[r2SCAN on r2SCAN+rVV10 geometries] Ir(111), with a quarter layer of O in fcc hollows (2×2), C atom (bonded to 3 H and C) of intact adsorbed EtCOOH, coverage 0.98 per nm² (remark: at best metastable, as a reacted form is lower): ground-state q_Bader(C) = -0.03 e
[r2SCAN on r2SCAN+rVV10 geometries] pristine (110) facet of rutile-type SnO₂, C atom (in C5HF6O2; bonded to H and 2 C) of reacted hexafluoroacetylacetone (enol) (split into C5HF6O2 (on Sn) and H (on O)), coverage = 0.78/nm2 (remark: other products may be lower): ground-state q_Bader(C) = 0.15 e, C Bader charge (core-hole state, incl. hole charge) = -1.22 e, Bader electrons gained by the adsorbate upon core-hole creation (overestimates the charge transfer) = 0.23
[r2SCAN on r2SCAN+rVV10 geometries] amorphous InGaZnO₄ surface with OH at an areal density of 6.9 nm⁻², C atom (bonded to H and 2 C; C-C 1.38 to 1.45 Å) of intact adsorbed Pt(MeCp)Me3, coverage = 0.86/nm2 (remark: one small patch, and a learned potential made the glass; the surface is metastable, as it has a lower form; partly dissociated, with a bond stretched by over 18%; a bond of the surface opens): ground-state q_Bader(C) = -0.14 e, C Bader charge (core-hole state, incl. hole charge) = -1.26 e, Bader electrons gained by the adsorbate upon core-hole creation (overestimates the charge transfer) = 0.16
[r2SCAN on r2SCAN+rVV10 geometries] clean Ru(0001), C atom (bonded to O and 3 C) of intact adsorbed tBuOH, coverage = 0.99/nm2: ground-state q_Bader(C) = 0.45 e, C Bader charge (core-hole state, incl. hole charge) = -0.62 e, Bader electrons gained by the adsorbate upon core-hole creation (overestimates the charge transfer) = 0.41
[r2SCAN on r2SCAN+rVV10 geometries] hydroxylated m-ZrO₂(-111) slab with 4.5 bridge-bonded OH per nm² of surface, C atom (bonded to O and Co; one of 6 alike) of intact adsorbed dicobalt hexacarbonyl tert-butylacetylene, coverage = 0.75/nm2 (remark: at best metastable, as a reacted form is lower): ground-state q_Bader(C) = 1.02 e, spread of initial-state C 1s binding-energy shifts over like sites (maximum minus minimum) = 0.34 eV
[r2SCAN on r2SCAN+rVV10 geometries] bare Ta(110), C atom (in C4O4W; bonded to O and W) of the adsorbed product of the step W(CO)5* → W(CO)4* + CO* (earlier: W(CO)6 dissociates at its bond to CO), coverage 0.81 per nm² (remark: the product may have lower forms): ground-state q_Bader(C) = 0.81 e, C Bader charge (core-hole state, incl. hole charge) = 0.16 e, Bader electrons gained by the adsorbate upon core-hole creation (overestimates the charge transfer) = 0.98
[r2SCAN on r2SCAN+rVV10 geometries] clean AlN(10-10), C atom (in C9H24HfN3; bonded to 3 H and N; C-N 1.45 Å; one of 2 alike) of reacted Hf(NEtMe)4 (split into C9H24HfN3 (on Al and N) and C3H8N (on Al)), coverage = 0.59/nm2 (remark: other products may be lower): ground-state q_Bader(C) = 0.44 e, C Bader charge (core-hole state, incl. hole charge) = -0.75 e, Bader electrons gained by the adsorbate upon core-hole creation (overestimates the charge transfer) = 0.22, spread of initial-state C 1s binding-energy shifts over like sites (maximum minus minimum) = 0.55 eV
[r2SCAN on r2SCAN+rVV10 geometries] Si(111), with one CH3 on each top Si atom, surface C atom (bonded to 2 H and Si, and to Ru of the adsorbate; 0.1 Å above the adsorbate-free surface's top heavy atom) beside reacted RuO4 (split into HORu (with H from the slab, on C) and 3 × O (on Si)), coverage 0.87 per nm² (remark: other products may be lower): ground-state q_Bader(C) = -0.95 e, C Bader charge (core-hole state, incl. hole charge) = -1.43 e
[r2SCAN on r2SCAN+rVV10 geometries] amorphous Ta2O5 with 4.7 OH per nm², C atom (in C8H20N2OTa; bonded to 2 H, N and C; C-N 1.47 Å, C-C 1.52 Å) of the adsorbed product of the step O-Ta(NtBu)(NEt2)2* + H2O → O-Ta(NtBu)(NEt2)(OH)* + HNEt2 (earlier: Ta(NtBu)(NEt2)3 binds at O-H and loses NEt2 as HNEt2), coverage 0.79 per nm² (remark: one small patch, and a learned potential made the glass; the surface is metastable, as it has a lower form; the product may have lower forms): ground-state q_Bader(C) = 0.41 e, C Bader charge (core-hole state, incl. hole charge) = -0.73 e, Bader electrons gained by the adsorbate upon core-hole creation (overestimates the charge transfer) = 0.09
[r2SCAN on r2SCAN+rVV10 geometries] amorphous Al2O3 with 7.2 F per nm², C atom (bonded to H and 2 C; one of 3 alike) of intact adsorbed MgCp2, coverage 0.90 per nm² (remark: one small patch, and a learned potential made the glass; the surface is metastable, as it has a lower form; partly dissociated, with a bond stretched by over 18%; a bond of the surface opens): ground-state q_Bader(C) = -0.07 e, C Bader charge (core-hole state, incl. hole charge) = -1.23 e, Bader electrons gained by the adsorbate upon core-hole creation (overestimates the charge transfer) = 0.10, spread of initial-state C 1s binding-energy shifts over like sites (maximum minus minimum) = 0.38 eV
[r2SCAN on r2SCAN+rVV10 geometries] clean anatase TiO₂(101) surface, C atom (bonded to H, 2 C and Co; one of 5 alike) of intact adsorbed CoCp(CO)2, coverage = 0.86/nm2: ground-state q_Bader(C) = -0.08 e, C Bader charge (core-hole state, incl. hole charge) = -1.22 e, Bader electrons gained by the adsorbate upon core-hole creation (overestimates the charge transfer) = 0.09, spread of initial-state C 1s binding-energy shifts over like sites (maximum minus minimum) = 0.29 eV
[r2SCAN on r2SCAN+rVV10 geometries] clean Cu(100), C atom (in C2H6N; bonded to 3 H and N; one of 2 alike) of reacted Sn(NMe2)4 (split into C6H18N3Sn (on Cu) and C2H6N (on Cu)), coverage = 0.99/nm2 (remark: other products may be lower): ground-state q_Bader(C) = 0.34 e, C Bader charge (core-hole state, incl. hole charge) = -0.78 e, Bader electrons gained by the adsorbate upon core-hole creation (overestimates the charge transfer) = 0.59, spread of initial-state C 1s binding-energy shifts over like sites (maximum minus minimum) = 0.28 eV
[r2SCAN on r2SCAN+rVV10 geometries] (101) surface of α-cristobalite SiO₂ with a single-silanol density of 4.9 nm⁻², C atom (in CH5O3Si; bonded to 3 H and Si) of the adsorbed product of the step O-SiH2Me* + O3 → O-SiHMe(OOOH)* (earlier: SiH3Me binds at O-H and loses H as H2), coverage = 0.61/nm2 (remark: the product may have lower forms): ground-state q_Bader(C) = -0.83 e, C Bader charge (core-hole state, incl. hole charge) = -1.41 e, Bader electrons gained by the adsorbate upon core-hole creation (overestimates the charge transfer) = 0.08
[r2SCAN on r2SCAN+rVV10 geometries] bare diamond(100), with symmetric dimers (2×1), surface C atom (bonded to 3 C, and to Cl of the adsorbate; 0.1 Å above the adsorbate-free surface's top heavy atom) beside intact adsorbed HfCl4, coverage 0.99 per nm² (remark: a lower magnetic state wasn't used): ground-state q_Bader(C) = 0.07 e, C Bader charge (core-hole state, incl. hole charge) = -0.74 e
[r2SCAN on r2SCAN+rVV10 geometries] 4H-SiC(0001) surface functionalized with one OH at each top-layer Si site, C atom (bonded to 3 H and Al; one of 2 alike) of intact adsorbed AlMe2(OiPr), coverage = 1.02/nm2 (remark: an idealized termination): ground-state q_Bader(C) = -0.71 e, C Bader charge (core-hole state, incl. hole charge) = -1.36 e, Bader electrons gained by the adsorbate upon core-hole creation (overestimates the charge transfer) = 0.08, spread of initial-state C 1s binding-energy shifts over like sites (maximum minus minimum) = 0.07 eV
[r2SCAN on r2SCAN+rVV10 geometries] OH- and H-passivated Ge(100)-2×1 (one of each per dimer, OH lining one side of the row and H the other), C atom (in C11H24HfN3; bonded to H, 2 C and Hf; one of 5 alike) of reacted HfCp(NMe2)3 (turned into C11H24HfN3 (with H from the slab, on O)), coverage = 0.78/nm2 (remark: other products may be lower): ground-state q_Bader(C) = -0.20 e, C Bader charge (core-hole state, incl. hole charge) = -1.27 e, Bader electrons gained by the adsorbate upon core-hole creation (overestimates the charge transfer) = 0.13
[r2SCAN on r2SCAN+rVV10 geometries] clean Pd(111), C atom (bonded to H, 2 C and Hf; one of 5 alike) of intact adsorbed HfCp(NMe2)3, coverage = 0.95/nm2: ground-state q_Bader(C) = -0.15 e, spread of initial-state C 1s binding-energy shifts over like sites (maximum minus minimum) = 0.11 eV
[r2SCAN on r2SCAN+rVV10 geometries] bare Mo(110), C atom (bonded to N and 3 C; one of 2 alike) of intact adsorbed W(NtBu)2(NMe2)2, coverage 0.65 per nm² (remark: partly dissociated, with a bond stretched by over 18%; at best metastable, as a reacted form is lower): ground-state q_Bader(C) = 0.42 e, C Bader charge (core-hole state, incl. hole charge) = -0.66 e, Bader electrons gained by the adsorbate upon core-hole creation (overestimates the charge transfer) = 0.64, spread of initial-state C 1s binding-energy shifts over like sites (maximum minus minimum) = 0.10 eV
[r2SCAN on r2SCAN+rVV10 geometries] fluorinated m-HfO₂(-111) at a coverage of 18.3 F atoms nm⁻², C atom (bonded to 2 O and C) of intact adsorbed CF3COOH, coverage = 0.76/nm2 (remark: the surface is metastable, as it has a lower form; a bond of the surface opens; less sure, as electrons probably drifted into a level that the hole pulls down): C Bader charge (core-hole state, incl. hole charge) = 0.63 e, Bader electrons gained by the adsorbate upon core-hole creation (overestimates the charge transfer) = 0.16
[r²SCAN] divanadium nitride in P-31m, migration of the carbon interstitial, on the way C takes a site of N and pushes that atom out, at the highest saddle for diffusion along [001], C next to 6 V, host N displaced off the lattice sites: Bader charge on C = -1.79 e, volume of the C atom's Bader basin = 10.2 Å3
[r2SCAN on r2SCAN+rVV10 geometries] pristine β-Si₃N₄(0001), C atom (bonded to 2 H, O and C; C-O 1.41 Å, C-C 1.51 Å; one of 2 alike) of intact adsorbed Si(OEt)4, coverage = 0.67/nm2 (remark: the surface is metastable, as it has a lower form; partly dissociated, with a bond stretched by over 18%): ground-state q_Bader(C) = 0.54 e, C Bader charge (core-hole state, incl. hole charge) = -0.54 e, Bader electrons gained by the adsorbate upon core-hole creation (overestimates the charge transfer) = 0.17, spread of initial-state C 1s binding-energy shifts over like sites (maximum minus minimum) = 0.27 eV
[r2SCAN on r2SCAN+rVV10 geometries] bare W(110), C atom (bonded to 3 H and C; one of 3 alike) of intact adsorbed NEt3, coverage 0.88 per nm² (remark: the hole is probably overscreened in this small cell; a charge-transfer final state, so the main line may lie higher): C Bader charge (core-hole state, incl. hole charge) = -1.10 e, Bader electrons gained by the adsorbate upon core-hole creation (overestimates the charge transfer) = 0.42
[r2SCAN on r2SCAN+rVV10 geometries] clean TiN(100), C atom (in C2H6N; bonded to 3 H and N; one of 2 alike) of the adsorbed product of the step Zr(NMe2)4 → Zr(NMe2)3* + NMe2*, coverage = 0.86/nm2 (remark: the program warned about the relaxation's electronic state; the product may have lower forms): ground-state q_Bader(C) = 0.39 e, spread of initial-state C 1s binding-energy shifts over like sites (maximum minus minimum) = 0.08 eV
[r²SCAN] ordered Hf₀.₅Zr₀.₅O₂ in Pc, tungsten–carbon complex (W_Hf–C_O), polar orthorhombic phase, Hf and Zr in alternate (001) planes, charge -2, on the O site with 2 Hf at 2.13 to 2.25 Å and 2 Zr at 2.13 to 2.26 Å, atom: C with 1 W at 1.87 Å, 2 Zr at 2.19 to 2.26 Å and 1 Hf at 2.25 Å, part of the defect: C Bader charge q (ground state) = -1.59 e
[r2SCAN on r2SCAN+rVV10 geometries] clean NiSi(010) surface (indexed in Pnma with b as the shortest axis), C atom (bonded to 2 H and 2 C) of intact adsorbed CpH, coverage = 0.89/nm2 (remark: the thin slab distorts; the surface is metastable, as it has a lower form): ground-state q_Bader(C) = 0.02 e, C Bader charge (core-hole state, incl. hole charge) = -1.05 e, Bader electrons gained by the adsorbate upon core-hole creation (overestimates the charge transfer) = 0.50
[r2SCAN on r2SCAN+rVV10 geometries] clean (001) face of TiSi₂ in the C54 structure, C atom (bonded to 3 H and N; one of 6 alike) of intact adsorbed HfCp(NMe2)3, coverage = 0.64/nm2 (remark: the thin slab distorts; the surface is metastable, as it has a lower form; partly dissociated, with a bond stretched by over 18%; at best metastable, as a reacted form is lower): ground-state q_Bader(C) = 0.26 e, Bader electrons gained by the adsorbate upon core-hole creation (overestimates the charge transfer) = 0.54, spread of initial-state C 1s binding-energy shifts over like sites (maximum minus minimum) = 0.42 eV
[r2SCAN on r2SCAN+rVV10 geometries] clean Cu₂O(111), C atom (bonded to 3 H and C) of intact adsorbed acetic acid, coverage = 0.81/nm2 (remark: another termination may be more stable; the surface is metastable, as it has a lower form; includes a rearrangement of the slab): ground-state q_Bader(C) = 0.03 e
[r2SCAN on r2SCAN+rVV10 geometries] bare Al(111), C atom (in CO; bonded to O, and to Al of the surface) of reacted CO2 (split into O (on Al) and CO (on Al)), coverage 0.91 per nm² (remark: other products may be lower): ground-state q_Bader(C) = 0.68 e, C Bader charge (core-hole state, incl. hole charge) = -0.01 e, Bader electrons gained by the adsorbate upon core-hole creation (overestimates the charge transfer) = 1.13
[r²SCAN] one additional C atom incorporated in an amorphous Ti₄₇N₃₃O₂₀ matrix, single cell, lowest-energy configuration, local environment Ti (2.04, 2.08, 2.11, 2.13, 2.18, 2.29 Å) (remark: a most stable site has a host atom moved to another place, and a lower one may have been missed; a learned potential made the glass): Bader charge on C = -1.86 e, C partial volume (approx.) = -7.7 Å3, Δμ_cell from adding C = 0.02 μB, maximum host-atom displacement (O atom) = 4.26 angstrom
[r2SCAN on r2SCAN+rVV10 geometries] hydroxylated (010) face of beta-Ga₂O₃ bearing 5.8 terminal and 5.8 bridging OH groups per square nanometer, C atom (in C6H18N3Ti; bonded to 3 H and N; one of 6 alike) of the adsorbed product of the step O-H* + Ti(NMe2)4 → O-Ti(NMe2)3* + HNMe2, coverage = 0.73/nm2 (remark: the product may have lower forms): ground-state q_Bader(C) = 0.40 e, C Bader charge (core-hole state, incl. hole charge) = -0.77 e, Bader electrons gained by the adsorbate upon core-hole creation (overestimates the charge transfer) = 0.14, spread of initial-state C 1s binding-energy shifts over like sites (maximum minus minimum) = 0.69 eV